DFT results

hybrid DFT (HSE06) gives Lu on the Y site (LuY) in Mg3La4Y (space group P4/mmm, tetragonal) (1 in every 4 substituted) an electronic DOS in a window of about ±0.4 eV centered on the Fermi energy of 0.968 states/eV per atom.

AM05 predicts that a neutral Sn vacancy (site 2 of 2) in beta-LiSn (space group I41/amd) (24-atom cell) has an electronic DOS in a window of about ±0.4 eV centered on the Fermi energy of 0.282 states/eV per atom.

r2SCAN+D3(BJ) gives Si on the Al site (SiAl) (5-fold site) in Y3Ag3Al8 (space group C2/m, monoclinic) (1 in every 16 substituted) an electronic DOS in a window of about ±0.4 eV centered on the Fermi energy of 0.352 states/eV per atom.

r2SCAN+D3(BJ)-ATM predicts that YPd7Si2 (space group I4/mmm) has an electronic DOS in a window of about ±0.4 eV centered on the Fermi energy of 0.287 states/eV per atom.

hybrid DFT (HSE06) predicts that Sr on the Ca site (SrCa) (next to 3 Ir and 10 Sn) in Ca2RuIrSn4 (space group Amm2, orthorhombic) (1 in every 8 substituted) has an electronic DOS in a window of about ±0.4 eV centered on the Fermi energy of 0.362 states/eV per atom.

DFT (r2SCAN) predicts that Ta substituting for Pt in PtIn2 (space group Fm-3m) (1 in 8) has an electronic DOS in a window of about ±0.4 eV centered on the Fermi energy of 0.433 states/eV per atom.

DFT-PBEsol predicts that ScPtZn (space group P31m, trigonal) has an electronic DOS in a window of about ±0.4 eV centered on the Fermi energy of 0.668 states/eV per atom.

DFT (r2SCAN) gives TiWCoNi (space group Pmmm) an electronic DOS in a window of about ±0.4 eV centered on the Fermi energy of 0.963 states/eV per atom.

DFT (r2SCAN) gives Bi substituting for Hf in ScHfN2 (space group P4/mmm) (1 in 8) an electronic DOS in a window of about ±0.4 eV centered on the Fermi energy of 0.207 states/eV per atom.

hybrid DFT (HSE06) gives Cl on the S site (ClS) in Nb5S4 (space group I4/m, tetragonal) (1 in every 12 substituted) an electronic DOS in a window of about ±0.4 eV centered on the Fermi energy of 0.373 states/eV per atom.

LDA (VWN) predicts that TaAu4 (space group I4/m) has an electronic DOS in a window of about ±0.4 eV centered on the Fermi energy of 0.664 states/eV per atom.

mBEEF predicts that a neutral Mg vacancy (VMg) (next to 2 Al, 8 Mg and 2 Zn) in Mg6ZnAl (space group C2/m, monoclinic) (supercell size: 32 atoms) has an electronic DOS in a window of about ±0.4 eV centered on the Fermi energy of 0.386 states/eV per atom.

r2SCAN+rVV10 predicts that Mn substituting for Fe in Sc2Fe3Ir (space group P63/mmc) (1 in 18) (remark: doubtful: the run may have ended in a false, metastable or unconverged electronic or spin state) has an electronic DOS in a window of about ±0.4 eV centered on the Fermi energy of 0.861 states/eV per atom, a spin polarization near the Fermi level of -0.94 %, a net μ_spin per cell of 2.155 μ_B and a largest single-site spin moment (m_max) of 3.403 μ_B.

rVV10 predicts that Ge on the S site (GeS) in 2H-NbS2 (space group P63/mmc, hexagonal) (6.25% Ge doping) has an electronic DOS in a window of about ±0.4 eV centered on the Fermi energy of 0.573 states/eV per atom.

hybrid DFT (HSE06) gives Ti on the Sc site (TiSc) (5-fold site) in Sc5Te3 (space group P63/mcm, hexagonal) (1 in every 20 substituted) an electronic DOS in a window of about ±0.4 eV centered on the Fermi energy of 0.628 states/eV per atom.

TM gives SrCaMg8Ge6 (space group I4/mmm, tetragonal) (remark: doubtful: the cell isn't fully relaxed) an electronic DOS in a window of about ±0.4 eV centered on the Fermi energy of 0.205 states/eV per atom and a SrMg4Ge3–CaMg4Ge3 mixing energy (P4/mmm endmembers as reference) of 1.548 meV/atom.

DFT-PBEsol gives Ti2C (space group P-3m1, trigonal) an electronic DOS in a window of about ±0.4 eV centered on the Fermi energy of 0.847 states/eV per atom.

hybrid DFT (HSE06) gives Y6CoSn2 (space group P31m, trigonal) (remark: doubtful: the average over energy may be far from the value at the Fermi level itself, and can even change the other way) an electronic DOS in a window of about ±0.4 eV centered on the Fermi energy of 0.862 states/eV per atom.

DFT (r2SCAN) gives Pb on the Sb site (PbSb) in Mg8LaSb6 (space group R-3, rhombohedral) (1 in every 12 substituted) (remark: doubtful) an electronic DOS in a window of about ±0.4 eV centered on the Fermi energy of 0.182 states/eV per atom.

AM05 predicts that a neutral Si vacancy (site 4 of 6) in Ge3Si6C (space group Imm2) (50-atom cell) (remark: doubtful: the average over energy may be far from the value at the Fermi level itself, and can even change the other way) has an electronic DOS in a window of about ±0.4 eV centered on the Fermi energy of 0.102 states/eV per atom.

DFT (r2SCAN) gives Mn on the Nb site (MnNb) in A15 Nb3Ge (space group Pm-3n, cubic) (1 in every 24 substituted) an electronic DOS in a window of about ±0.4 eV centered on the Fermi energy of 0.946 states/eV per atom, a spin polarization near the Fermi level of -9.43 %, a net μ_spin per cell of 3.552 μ_B and a largest single-site spin moment (m_max) of 3.372 μ_B.

DFT (r2SCAN) gives a neutral Sn antisite on the Si site (SnSi) (site 11 of 12) in ordered Sn0.1875Ge0.0625Si0.75 (space group Cm, monoclinic) (supercell size: 32 atoms) an electronic DOS in a window of about ±0.4 eV centered on the Fermi energy of 0.086 states/eV per atom.

hybrid DFT (HSE06) gives PtPdTeSe3 (space group Pc, monoclinic) an electronic DOS in a window of about ±0.4 eV centered on the Fermi energy of 0.130 states/eV per atom.

DFT (r2SCAN) predicts that Ti2NbRu6Al3 (space group P-3m1, trigonal) has an electronic DOS in a window of about ±0.4 eV centered on the Fermi energy of 0.687 states/eV per atom.

AM05 gives a neutral Si antisite on the Ge site (SiGe) (next to 2 Ge and 2 Si) in Ge4SiC (space group I-4m2, tetragonal) (supercell size: 30 atoms) an electronic DOS in a window of about ±0.4 eV centered on the Fermi energy of 0.101 states/eV per atom.

TASK gives Pd3AuP8 (space group R-3, rhombohedral) an electronic DOS in a window of about ±0.4 eV centered on the Fermi energy of 0.346 states/eV per atom.

hybrid DFT (HSE06) gives Ti2Ni12AlGa (space group I4/mmm) an electronic DOS in a window of about ±0.4 eV centered on the Fermi energy of 0.500 states/eV per atom and a TiNi6Ga–TiNi6Al mixing energy (P4/mmm endmembers as reference) of 0.632 meV/atom.

DFT-PBEsol predicts that Zr5Sb3 (space group P63/mcm, hexagonal) has an electronic DOS in a window of about ±0.4 eV centered on the Fermi energy of 0.865 states/eV per atom.

hybrid DFT (HSE06) gives a neutral Si-on-C antisite (site 1 of 2) in Si6C (space group R3m) (42-atom cell) an electronic DOS in a window of about ±0.4 eV centered on the Fermi energy of 0.021 states/eV per atom.

DFT (r2SCAN) predicts that Sc12Ir2TeSe3 (space group P-6, hexagonal) has an electronic DOS in a window of about ±0.4 eV centered on the Fermi energy of 0.955 states/eV per atom and a Sc6IrTe2–Sc6IrSe2 mixing energy (P-62m endmembers as reference) of 5.883 meV/atom.

MS-B86bl gives Sn3Sb2Se6 (space group P-31m) (remark: doubtful) an electronic DOS in a window of about ±0.4 eV centered on the Fermi energy of 0.138 states/eV per atom.

hybrid DFT (HSE06) gives a neutral Mg vacancy (VMg) (site 3 of 3) in Mg3Ru (space group I4/mmm, tetragonal) (supercell size: 32 atoms) an electronic DOS in a window of about ±0.4 eV centered on the Fermi energy of 0.429 states/eV per atom.